Calculated properties

| Compound | Symmetry | Case | Functional | E_surf [J/m2] |
|---|---|---|---|---|
| Fe3Co2B2 | Cmmm | (101) surface | DFT (r2SCAN) | 2.43 |
| B20 FeGe (111) surface | - | - | DFT (r2SCAN) | 1.27 |
| Mo3Zn (110) surface | #223 | - | DFT (r2SCAN) | 2.80 |
| Ba2AuI3 | P21/m | (101) surface | DFT (r2SCAN) | 0.22 |